Computed values

monoclinic indium tin oxide (In4SnO8) (space group C2/m) by DFT (LDA) (remark: doubtful: it relaxed to a cell whose proportions differ from the given one's by over 8%) → energy of formation -1.91 eV per atom
tetragonal RuNiAgAl2 intermetallic (space group I4mm), +0.75% biaxial strain in the (001) plane by DFT-r2SCAN → energy relative to the unstrained cell 1.190 meV/atom, mean in-plane stress, positive in tension 1.878 GPa
AlIn3NP3 (space group Cm) by r²SCAN+SOC (remark: doubtful: the gap is so narrow that the bands may be crossed or inverted) → computed band gap 0.10 eV
Au2In2Sb (space group P-3m1), -1.5% uniaxial strain along [11-20] by DFT-HSE06 → density of states within about 0.2 eV of the Fermi level 0.357 states/eV per atom
monoclinic niobium molybdenum germanide (NbMoGe4) (space group C2/m) by DFT-PBEsol → bulk modulus 167 GPa
cubic perovskite BaFeO3, +2.4% biaxial strain in the (111) plane, other dimensions held by DFT-r2SCAN → lowest optical phonon at the zone centre (negative if imaginary) -179.5 cm⁻¹
Ca2AuO2Br (space group R-3m) by BLYP → shear modulus (Hill average) 22.08 GPa, Young's modulus (Hill average) 58.61 GPa, elastic constant C11 92.58 GPa, elastic constant C12 45.06 GPa, elastic constant C13 32.42 GPa
cubic MgNi3Sc4 intermetallic (space group Im-3m) by PET-OMAD-S (machine-learned potential) → volume 16.6 Å³ per atom
Co2PdPt (space group P4/mmm) by DFT-r2SCAN → lattice constant a 2.684 Å, lattice constant c 3.704 Å, density 13.05 g/cm³, mean distance to the nearest neighbour 2.652 Å, mean distance from Pt to its 12 nearest neighbours 2.663 Å, mean distance from Pd to its 12 nearest neighbours 2.663 Å
tetragonal scandium gallium aluminum nitride (ScGaAlN3) (space group I4mm), +1.6% uniaxial strain along [001] by rSCAN → computed smallest direct gap 1.240 eV
orthorhombic Bi2Se3 by r²SCAN+D3(BJ) → highest zone-centre vibration of the computed cell 194.4 cm⁻¹
orthorhombic copper gold antimonide (CuAuSb4) (space group Fdd2) by r²SCAN+SOC → density of states within about 0.4 eV of the Fermi level 0.408 states/eV per atom, energy of mixing from CuSb2 and AuSb2 in the Pnnm structure -4.895 meV/atom
trigonal LiNi2Au9 intermetallic (space group P-3m1) by DFT-PBEsol → energy of formation -0.07 eV per atom
tetragonal ordered CdS0.6Se0.4 (space group I-4m2), +1% uniaxial strain along [001] by DD-RSH-CAM → computed smallest direct gap 2.138 eV
cubic Mn2CoIn intermetallic (space group F-43m), -0.5% biaxial strain in the (111) plane by DFT-r2SCAN (remark: not the ground state) → lowest optical phonon at the zone centre (negative if imaginary) 141.6 cm⁻¹
cubic calcium gallium oxide (Ca3GaO) (space group Pm-3m), +1.6% biaxial strain in the (001) plane by DFT-r2SCAN → density of states within about 0.2 eV of the Fermi level 0.636 states/eV per atom